First-principles data

| formula | symmetry | system | theory | remark | result |
|---|---|---|---|---|---|
| Ir<sub>6</sub>Ti<sub>6</sub>Zr<sub>5</sub>Y | #2 | near pair | hybrid DFT (HSE06) | - | density of states within about 0.4 eV of the Fermi energy 0.569 states/eV per atom |
| ZnCd<sub>5</sub>S<sub>6</sub> | #6 | neutral Cd monovacancy (site 2 of 5), 24 atoms per supercell | DFT (LDA) | doubtful | total magnetic moment per cell 0.335 μ_B; largest on-site spin moment 0.120 μ_B |
| Al3PAs2 | Imm2 | (010) surface, 11.9 Å film | DFT (LDA) | - | E<sub>vac</sub> − E<sub>CBM</sub> 4.53 eV |
| Fe3Co3PdNi9 | Pm | - | hybrid DFT (HSE06) | - | density of states within about 0.4 eV of the Fermi energy 0.285 states/eV per atom; spin polarization near the Fermi level -31.98 %; largest on-site spin moment 3.407 μ_B |
| Sn<sub>3</sub>Pd<sub>4</sub>Sr<sub>2</sub>As | #115 | substitutional Ni on the Pd site (site 3 of 3), sublattice concentration 1/16 | hybrid DFT (HSE06) | - | density of states within about 0.4 eV of the Fermi energy 0.390 states/eV per atom |
| PdPtTi<sub>2</sub>Ge<sub>2</sub> | #6 | neutral Ge monovacancy (site 7 of 8), 48-atom cell, μ<sub>i</sub> = μ<sub>i</sub>(pure element) | PET-OMat-S (machine-learned potential) | - | formation energy E<sub>f</sub> 3.47 eV |
| Al<sub>12</sub>Cr | #204 | (001) face, 11.2 Å slab | DFT (LDA) | - | work function 3.96 eV |
| RuSrTeO<sub>6</sub> | #149 | neutral O monovacancy, 27 atoms per supercell | DFT (r2SCAN) | - | total magnetic moment per cell 6 μ_B; largest on-site spin moment 1.273 μ_B |